{"compound": "cubic BN (F-43m) containing 1.3×10²¹ cm⁻³ substitutional C on B sites (1.56% site fraction)", "system": "periodic impurity array (q = 0), undoped r2SCAN latt. params., site sym. 3m, w/o SOC", "method": "r²SCAN", "remark": "not checked against measurements; one dopant per cell can't show mixed charge states", "free carriers per dopant in the host bands": 0.00}
{"compound": "ZnO (space group P63mc) doped with 1.2×10²¹ cm⁻³ Mn (2.78% of the Zn sublattice)", "system": "without spin-orbit coupling, periodic arrangement of neutral dopant atoms, undoped bulk r2SCAN cell dimensions", "method": "TASK on r2SCAN geometries", "remark": "not checked against measurements; one dopant per cell can't show mixed charge states", "free carriers per dopant in the host bands": 0.00}
{"compound": "GaN (P63mc) with Sb on 1.39% of the N sites (6.1×10²⁰ cm⁻³)", "system": "periodic array of neutral dopants, at the undoped r2SCAN lattice, no spin-orbit coupling", "method": "LAK on r2SCAN geometries", "remark": "not checked against measurements", "free carriers per dopant in the host bands": 0.00}
{"compound": "Sn-substituted cubic SrTiO3 (Pm-3m) ([Sn] = 6.2×10²⁰ cm⁻³, 3.7% of Ti sites)", "system": "without spin-orbit coupling, periodic arrangement of neutral dopant atoms, undoped bulk r2SCAN cell dimensions", "method": "TASK on r2SCAN geometries", "remark": "not checked against measurements; forms that distort the whole host were lower", "free carriers per dopant in the host bands": 0.00}
{"compound": "Sn-doped AlN (P63mc, 1.39% of Al sites substituted, 6.7×10²⁰ cm⁻³)", "system": "without spin-orbit coupling, periodic arrangement of neutral dopant atoms, undoped bulk r2SCAN cell dimensions", "method": "TASK on r2SCAN geometries", "remark": "not checked against measurements; one dopant per cell can't show mixed charge states", "free carriers per dopant in the host bands": 0.00}
{"compound": "MgZnO2, Pmc2₁ phase, with 12.5% of Mg replaced by Sb (2.6 × 10^21 cm^-3)", "system": "ordered alloy, neutral dopants (periodic supercell), pristine r2SCAN lattice, site symmetry C_s, spin-orbit coupling excluded", "method": "HSE06 on r2SCAN geometries", "remark": "not checked against measurements; the host is distorted throughout the cell; another form is close in energy, and other methods may prefer it; one dopant per cell can't show mixed charge states", "free carriers per dopant in the host bands": 0.00}
{"compound": "Te-site-doped 2H-MoTe2 (P63/mmc) with an atomic ratio Br/(Te + Br) of 2.08% (5.4×10²⁰ cm⁻³)", "system": "3D bulk layered phase, charge-neutral ordered dopants, undoped r2SCAN+rVV10 cell, dopant site with only a mirror plane (m), no spin-orbit", "method": "r2SCAN on r2SCAN+rVV10 geometries", "remark": "not checked against measurements; another form is close in energy, and other methods may prefer it; one dopant per cell can't show mixed charge states", "free carriers per dopant in the host bands": 0.00}